Simulation summary

When zinc-blende GaN [F-43m] is calculated with PBE, the lattice constant a is 4.548 Å. As measured, it has a = 4.5 Å (zincblende, 298 K).